rhombohedral Ga3AlP3Sb [R3m, #160] | GFN1-xTB (tight binding) | modulus of rigidity (Hill average): 21.12 GPa | Young's modulus (Voigt–Reuss–Hill average): 57.26 GPa | stiffness matrix element C11: 99.10 GPa | stiffness matrix element C12: 62.53 GPa | stiffness matrix element C13: 36.10 GPa | stiffness matrix element C33: 128.7 GPa
rhombohedral Sc4Al3N7 [R-3m, #166] | DFT-r2SCAN | V/N: 10 A^3/atom
Zr2CuGe [P4/mmm], on the lattice of Ti2CuGe | DFT-PBEsol (remark: doubtful) | Fermi velocity averaged over the Fermi surface: 3.611 10⁵ m/s
tetragonal Fe6SnGe [P4/mmm, #123], constrained to the Fe6AlGe lattice | DFT-PBEsol | total magnetic moment per atom: 1.5 μ_B/atom
orthorhombic Al2PAs [Pmn21, #31] | MS-B86bl | V/N: 22 A^3/atom
WC-type HfS | DFT-r2SCAN | cell length a: 3.393 angstrom | lattice parameter c: 3.435 angstrom | mass per unit volume: 10.21 g/cm^3 | nearest-neighbor distance averaged over all atoms: 2.605 angstrom | minimum first-shell distance around Hf: 2.605 angstrom | distance from Hf to its farthest first-shell neighbor: 2.605 angstrom; vs experiment: a = 3.375, c = 3.435 Å (hexagonal)
rhombohedral In5Al2As4P3 [R3m, #160] | AM05 | theoretical direct band gap: 0.300 eV
NiAgBi2 [P-3m1] | DFT-PBEsol | V/N: 22 A^3/atom
cubic TaNbMoRh [F-43m, #216] | MS2 | V/N: 16 A^3/atom
cubic Sr2ScAlO6 [Fm-3m, #225] | DFT-r2SCAN | compression modulus: 151 GPa
tetragonal BaAgGa [P4/nmm, #129] | PET-OMat-S (machine-learned potential) | modulus of rigidity (Hill average): 8.06 GPa | Young's modulus (Voigt–Reuss–Hill average): 21.60 GPa | stiffness matrix element C11: 48.72 GPa | stiffness matrix element C12: 13.08 GPa | stiffness matrix element C13: 20.11 GPa | stiffness matrix element C33: 20.33 GPa
tetragonal BeCdPb2P4 [I-4, #82] | DFT-PBEsol | lowest optical phonon frequency at Γ (imaginary shown as negative): 57.12 1/cm